Task: estimate the r2SCAN+rVV10 result for the (100) InSe surface [No. 88] (remark: perhaps lowered by a distortion).
Answer: surface energy σ 0.2 J m-2